First-principles data

hexagonal LiNa2Sn in P63/mmc, (10-10) facet, 4.3-Å-thick slab
functional: PBE
density of states within about 0.2 eV of the Fermi level: 0.690 states/eV per atom